{"formula": "gaseous AlCl2(OEt)", "case": "name: dichloro(ethoxo)aluminium", "xc": "binary-encounter-Bethe (BEB) theory on Hartree-Fock orbitals with an ωB97M-V threshold", "remark": "not checked against measurements", "maximum total EI cross section [Å²]": 15.2, "electron energy at the peak of the ionisation cross section [eV]": 75}
{"formula": "gaseous Sn(OH)(OiPr)", "case": "name: hydroxo(isopropoxo)tin", "xc": "binary-encounter-Bethe (BEB) theory on Hartree-Fock orbitals with an ωB97M-V threshold", "remark": "not checked against measurements", "maximum total EI cross section [Å²]": 14.7, "electron energy at the peak of the ionisation cross section [eV]": 78}
{"formula": "gaseous Nb(OH)2", "case": "name: dihydroxoniobium", "xc": "binary-encounter-Bethe (BEB) theory on Hartree-Fock orbitals with an ωB97M-V threshold", "remark": "not checked against measurements; Hartree-Fock's electronic state may differ from DFT's", "maximum total EI cross section [Å²]": 8.80, "electron energy at the peak of the ionisation cross section [eV]": 78}
{"formula": "gaseous ReH", "case": "name: rhenium monohydride", "xc": "binary-encounter-Bethe (BEB) theory on Hartree-Fock orbitals with an ωB97M-V threshold", "remark": "not checked against measurements; Hartree-Fock's electronic state may differ from DFT's", "maximum total EI cross section [Å²]": 6.25, "electron energy at the peak of the ionisation cross section [eV]": 57}
{"formula": "gaseous Nb(NtBu)(OH)", "case": "name: (tert-butylimido)(hydroxo)niobium", "xc": "binary-encounter-Bethe (BEB) theory on Hartree-Fock orbitals with an ωB97M-V threshold", "remark": "not checked against measurements; Hartree-Fock's electronic state may differ from DFT's; a ground state's spin is unsure", "maximum total EI cross section [Å²]": 19.6, "electron energy at the peak of the ionisation cross section [eV]": 74}
{"formula": "gaseous Ta(OH)4", "case": "name: tetrahydroxotantalum", "xc": "binary-encounter-Bethe (BEB) theory on Hartree-Fock orbitals with an ωB97M-V threshold", "remark": "not checked against measurements; Hartree-Fock's electronic state may differ from DFT's", "maximum total EI cross section [Å²]": 11.4, "electron energy at the peak of the ionisation cross section [eV]": 92}
{"formula": "gaseous Cu(OMe)", "case": "name: methoxocopper", "xc": "binary-encounter-Bethe (BEB) theory on Hartree-Fock orbitals with an ωB97M-V threshold", "remark": "not checked against measurements; Hartree-Fock's electronic state may differ from DFT's", "maximum total EI cross section [Å²]": 8.23, "electron energy at the peak of the ionisation cross section [eV]": 98}
{"formula": "gaseous AlS", "case": "name: aluminium monosulfide", "xc": "binary-encounter-Bethe (BEB) theory on Hartree-Fock orbitals with an ωB97M-V threshold", "remark": "not checked against measurements", "maximum total EI cross section [Å²]": 8.30, "electron energy at the peak of the ionisation cross section [eV]": 49}
{"formula": "gaseous AlF2Cl", "case": "name: chlorodifluoroaluminium", "xc": "binary-encounter-Bethe (BEB) theory on Hartree-Fock orbitals with an ωB97M-V threshold", "remark": "not checked against measurements", "maximum total EI cross section [Å²]": 6.76, "electron energy at the peak of the ionisation cross section [eV]": 90}
{"formula": "gaseous XeF2", "case": "name: xenon difluoride", "xc": "binary-encounter-Bethe (BEB) theory on Hartree-Fock orbitals with an ωB97M-V threshold", "remark": "not checked against measurements", "maximum total EI cross section [Å²]": 6.10, "electron energy at the peak of the ionisation cross section [eV]": 95}
{"formula": "gaseous PH2(OSiMe3)", "case": "name: (trimethylsiloxy)phosphine", "xc": "binary-encounter-Bethe (BEB) theory on Hartree-Fock orbitals with an ωB97M-V threshold", "remark": "not checked against measurements", "maximum total EI cross section [Å²]": 16.7, "electron energy at the peak of the ionisation cross section [eV]": 73}
{"formula": "gaseous Sc(SH)3", "case": "name: tris(sulfanyl)scandium", "xc": "binary-encounter-Bethe (BEB) theory on Hartree-Fock orbitals with an ωB97M-V threshold", "remark": "not checked against measurements; Hartree-Fock's electronic state may differ from DFT's", "maximum total EI cross section [Å²]": 15.5, "electron energy at the peak of the ionisation cross section [eV]": 61}
{"formula": "gaseous WFCl4", "case": "name: tetrachlorofluorotungsten", "xc": "binary-encounter-Bethe (BEB) theory on Hartree-Fock orbitals with an ωB97M-V threshold", "remark": "not checked against measurements; Hartree-Fock's electronic state may differ from DFT's", "maximum total EI cross section [Å²]": 16.1, "electron energy at the peak of the ionisation cross section [eV]": 78}
{"formula": "gaseous Mn(EtCp)", "case": "name: (ethylcyclopentadienyl)manganese", "xc": "binary-encounter-Bethe (BEB) theory on Hartree-Fock orbitals with an ωB97M-V threshold", "remark": "not checked against measurements; Hartree-Fock's electronic state may differ from DFT's", "maximum total EI cross section [Å²]": 19.5, "electron energy at the peak of the ionisation cross section [eV]": 72}
{"formula": "gaseous AlMe2(OtBu)", "case": "name: (tert-butoxo)dimethylaluminium", "xc": "binary-encounter-Bethe (BEB) theory on Hartree-Fock orbitals with an ωB97M-V threshold", "remark": "not checked against measurements", "maximum total EI cross section [Å²]": 20.6, "electron energy at the peak of the ionisation cross section [eV]": 76}
{"formula": "gaseous CdBr2", "case": "name: cadmium dibromide", "xc": "binary-encounter-Bethe (BEB) theory on Hartree-Fock orbitals with an ωB97M-V threshold", "remark": "not checked against measurements", "maximum total EI cross section [Å²]": 11.9, "electron energy at the peak of the ionisation cross section [eV]": 66}
{"formula": "gaseous ZnMe(NEt2)", "case": "name: (diethylamido)(methyl)zinc", "xc": "binary-encounter-Bethe (BEB) theory on Hartree-Fock orbitals with an ωB97M-V threshold", "remark": "not checked against measurements", "maximum total EI cross section [Å²]": 18.9, "electron energy at the peak of the ionisation cross section [eV]": 77}
{"formula": "gaseous Rh(C4H6)", "case": "name: (butadiene)rhodium", "xc": "binary-encounter-Bethe (BEB) theory on Hartree-Fock orbitals with an ωB97M-V threshold", "remark": "not checked against measurements; Hartree-Fock's electronic state may differ from DFT's", "maximum total EI cross section [Å²]": 16.1, "electron energy at the peak of the ionisation cross section [eV]": 74}
{"formula": "gaseous Ge(SH)2", "case": "name: bis(sulfanyl)germanium", "xc": "binary-encounter-Bethe (BEB) theory on Hartree-Fock orbitals with an ωB97M-V threshold", "remark": "not checked against measurements", "maximum total EI cross section [Å²]": 11.7, "electron energy at the peak of the ionisation cross section [eV]": 58}
{"formula": "gaseous SiF3(OSiH3)", "case": "name: trifluoro(siloxy)silane", "xc": "binary-encounter-Bethe (BEB) theory on Hartree-Fock orbitals with an ωB97M-V threshold", "remark": "not checked against measurements", "maximum total EI cross section [Å²]": 9.51, "electron energy at the peak of the ionisation cross section [eV]": 97}
{"formula": "gaseous Rh(allyl)(CO)", "case": "name: (allyl)(carbonyl)rhodium", "xc": "binary-encounter-Bethe (BEB) theory on Hartree-Fock orbitals with an ωB97M-V threshold", "remark": "not checked against measurements; Hartree-Fock's electronic state may differ from DFT's", "maximum total EI cross section [Å²]": 16.1, "electron energy at the peak of the ionisation cross section [eV]": 79}
{"formula": "gaseous c-C4H3F5", "case": "name: 1,1,2,2,3-pentafluorocyclobutane", "xc": "binary-encounter-Bethe (BEB) theory on Hartree-Fock orbitals with an ωB97M-V threshold", "maximum total EI cross section [Å²]": 11.2}
{"formula": "gaseous AlBr3(C2H4)", "case": "name: tribromo(ethylene)aluminium", "xc": "binary-encounter-Bethe (BEB) theory on Hartree-Fock orbitals with an ωB97M-V threshold", "remark": "not checked against measurements", "maximum total EI cross section [Å²]": 19.0, "electron energy at the peak of the ionisation cross section [eV]": 64}
{"formula": "gaseous TiF(NH2)", "case": "name: amidofluorotitanium", "xc": "binary-encounter-Bethe (BEB) theory on Hartree-Fock orbitals with an ωB97M-V threshold", "remark": "not checked against measurements; Hartree-Fock's electronic state may differ from DFT's", "maximum total EI cross section [Å²]": 7.14, "electron energy at the peak of the ionisation cross section [eV]": 87}